DFT results

Crystal; Case; Theory; Remark; Result
Si(110) surface with each topmost Si atom bonded to one H atom; etch step (*Si)(*SiH)2SiH + CF3(g) → (*Si)(*SiH)2Si• + CHF3(g) (CF3• taking H), simulation cell of 1.25 nm²; transition-state theory on HSE06-D3(BJ)//r2SCAN+rVV10 with a CCSD(T) cluster correction; "this method missed its lab check on barriers; semilocal DFT tends to lower or remove radicals' barriers"; "log10 of the forward rate per vacant site (s⁻¹) from the gas at a reactant partial pressure of 1 Torr and 25 °C 1.7; log10 of the forward rate per vacant site (s⁻¹) from the gas at a reactant partial pressure of 1 Torr and 250 °C 2.0; log10 of the forward rate per vacant site (s⁻¹) from the gas at a reactant partial pressure of 1 Torr and 600 °C 2.4; log10 k (k in s⁻¹, reaction from the adsorbed state, 25 °C) 10.4"
amorphous SiO2 surface with a coverage of 4.1 OH/nm²; "etch step (*O)SiF3 + H2S(g) → *OH + SiF3(SH)(g) (H2S breaking the last Si-O back bond; once the site has reacted with 2 HF), Si site with initial Si-F bond lengths of 1.56, 1.57 and 1.57 Å and Si-O of 1.60 Å, cleavage of the 1.60 Å bond, 1.45 nm² surface cell"; transition-state theory on HSE06-D3(BJ)//r2SCAN+rVV10; "r2SCAN+rVV10 missed its lab check on barriers; one patch of a glass that a learned potential made; one site of one small amorphous model; the surface is metastable, as it has a lower form"; "log10 of the forward rate per vacant site (s⁻¹) from the gas at a reactant partial pressure of 1 Torr and 25 °C -17.2; log10 of the forward rate per vacant site (s⁻¹) from the gas at a reactant partial pressure of 1 Torr and 250 °C -9.0; log10 of the forward rate per vacant site (s⁻¹) from the gas at a reactant partial pressure of 1 Torr and 600 °C -4.5; log10 k (k in s⁻¹, reaction from the adsorbed state, 25 °C) -14.2; log10 k (k in s⁻¹, reaction from the adsorbed state, 250 °C) -3.3; log10 k (k in s⁻¹, reaction from the adsorbed state, 600 °C) 2.5"